First-principles data

With optPBE-vdW, we obtain for ilmenite-type MgGeO3 [R-3] (-0.5% uniaxial strain along [1-100]) a ΔE vs. the undeformed cell of 0.249 meV per atom and an applied uniaxial stress (σ > 0 for tension) of -1.395 GPa.
Calculations on ordered PuSe0.25S0.75 [Pm-3m] (under biaxial strain of +1.6% in the (001) plane) with PBEsol (remark: doubtful) yield a ΔE vs. the undeformed cell of 7.630 meV per atom.
With HISS, we obtain for ScTe [P63/mmc] (biaxially strained by +1.5% in the (10-10) plane, cell otherwise fixed) a ΔE vs. the undeformed cell of 5.699 meV per atom and a mean in-plane stress σ∥ (positive = tensile) of 2.320 GPa.
With r2SCAN, we obtain for Co2Ta [Fd-3m] (under biaxial strain of -1.5% in the (001) plane) (remark: doubtful) a ΔE vs. the undeformed cell of 6.070 meV per atom and a mean in-plane stress σ∥ (positive = tensile) of -5.052 GPa.
With PET-OMAD-S (machine-learned potential), we obtain for RhTiV [P2/c] (biaxially strained by +3% in the (001) plane, cell otherwise fixed) a ΔE vs. the undeformed cell of 29.32 meV per atom and a mean in-plane stress σ∥ (positive = tensile) of 10.49 GPa.
With SevenNet-l3i5 (machine-learned potential), we obtain for Cl2HNa [Pnnm] (+1.5% strain applied along the [010] axis) a ΔE vs. the undeformed cell of 0.225 meV per atom and an applied uniaxial stress (σ > 0 for tension) of 0.227 GPa.
With MACE-MPA-0 (machine-learned potential), we obtain for Ni5Pu [P6/mmm] (under biaxial strain of +1% in the (0001) plane) a ΔE vs. the undeformed cell of 2.276 meV per atom and a mean in-plane stress σ∥ (positive = tensile) of 2.622 GPa.
With r2SCAN+D3(BJ), we obtain for Pt3S3Se5Sn [Pm] (under biaxial strain of +2% in the (001) plane) a ΔE vs. the undeformed cell of 8.878 meV per atom and a mean in-plane stress σ∥ (positive = tensile) of 3.256 GPa.